Simulation summary

InBiV2O8 [I-4, #82] was studied in r2SCAN meta-GGA, where its ΔHf equals -2.2 eV/atom. Cd2Al3 [P-3m1] was studied in GGA-PBEsol, where its ΔHf equals 0.3 eV/atom. NiCu4Ag4 [I4/mmm, #139] was studied in SOGGA11 (remark: doubtful: it includes the strain energy of another functional's geometry), where its ΔHf equals 0.1 eV/atom. Within GGA-PBEsol, Al7N3As3Sb [Imm2, #44] is found to have a ΔHf of -0.5 eV/atom. MoZr5N5 [C2/m] was studied in GGA-PBEsol, where its ΔHf equals -1.5 eV/atom. Within HSE06 hybrid DFT, SrMgAl4 [P6/mmm, #191] (remark: doubtful: it includes the strain energy of another functional's geometry) is found to have a ΔHf of -0.2 eV/atom. Within HSE06 hybrid DFT, Pt3Ni3Cd2 [Pmmm, #47] (ferromagnetic) (remark: doubtful: it includes the strain energy of another functional's geometry) is found to have a ΔHf of -0.3 eV/atom. Sn2AlTaO6 [R-3, #148] was studied in rev-vdW-DF2, where its ΔHf equals -2.4 eV/atom. Within HSE06 hybrid DFT, SrHg3Ga [I4mm] (remark: doubtful: it includes the strain energy of another functional's geometry) is found to have a ΔHf of -0.4 eV/atom. Cs2FeF5 [P4/mmm, #123] was studied in MS1 (remark: doubtful: it includes the strain energy of another functional's geometry), where its ΔHf equals -2.6 eV/atom. Within LAK, HfZrSn2O8 [P422] (remark: doubtful: it includes the strain energy of another functional's geometry) is found to have a ΔHf of -2.9 eV/atom. Ag3AuS6 [P1, #1] was studied in PBEsol+D3(BJ) (remark: doubtful: it includes the strain energy of another functional's geometry), where its ΔHf equals 0.1 eV/atom. PtNi2CuGa4 [P4mm, #99] was studied in RPA@r²SCAN, where its ΔHf equals -0.3 eV/atom. Within r²SCAN+D3(BJ), NbSn3Se7Te [P3m1] is found to have a ΔHf of -0.3 eV/atom. Within HSE06+D3(BJ), C9H14F6N2O4 [P2_1, #4] (remark: doubtful: it includes the strain energy of another functional's geometry) is found to have a ΔHf of -0.8 eV/atom. Within HSE06 hybrid DFT, Pd2CoNi4 [Imm2, #44] (remark: doubtful: it includes the strain energy of another functional's geometry) is found to have a ΔHf of -0.1 eV/atom. FeRhNi2 [P4/mmm, #123] was studied in r2SCAN meta-GGA, where its ΔHf equals -0.1 eV/atom. Na2MnI6 [Fm-3m, #225] was studied in r2SCAN meta-GGA, where its ΔHf equals -0.9 eV/atom. Pd5Bi [Cmme] was studied in WC (remark: doubtful: it includes the strain energy of another functional's geometry), where its ΔHf equals -0.2 eV/atom. Within MS0, CeFeGe2 [Cmcm] is found to have a ΔHf of -0.5 eV/atom. Within MACE-MPA-0 (machine-learned potential), Pb5SnZnSe7 [R3m, #160] is found to have a ΔHf of -0.5 eV/atom. Cr6FeCo5 [Immm, #71] was studied in SCAN+rVV10 (remark: doubtful: it includes the strain energy of another functional's geometry), where its ΔHf equals 0.2 eV/atom. Au7AgCoSn3 [Imm2] was studied in optB88-vdW (remark: doubtful: it includes the strain energy of another functional's geometry), where its ΔHf equals 0.0 eV/atom. Within HSE06 hybrid DFT, V2MnPd9 [P4/mmm] is found to have a ΔHf of -0.5 eV/atom. IrCo3Ag [R3m, #160] was studied in MACE-MPA-0 (machine-learned potential), where its ΔHf equals 0.2 eV/atom. CsMg2I5 [C2, #5] was studied in r2SCAN meta-GGA, where its ΔHf equals -1.5 eV/atom. Y2CuZn4Ga3 [P-4m2, #115] was studied in HSE06 hybrid DFT, where its ΔHf equals -0.4 eV/atom. LaCuF6 [R-3m] was studied in SevenNet-l3i5+D3(BJ) (machine-learned potential), where its ΔHf equals -2.8 eV/atom. Sr2MgH6 [P-3m1, #164] was studied in DFT-LDA (remark: doubtful: it includes the strain energy of another functional's geometry), where its ΔHf equals -0.6 eV/atom. Cd2SnGeP2Bi2 [C2, #5] was studied in GGA-PBEsol, where its ΔHf equals 0.1 eV/atom. Within DFT-LDA, Co7Ni2 [P-31m, #162] (remark: doubtful: it includes the strain energy of another functional's geometry) is found to have a ΔHf of 0.0 eV/atom. Within rev-vdW-DF2, MoAl5 [R32, #155] (remark: doubtful: it includes the strain energy of another functional's geometry) is found to have a ΔHf of -0.2 eV/atom.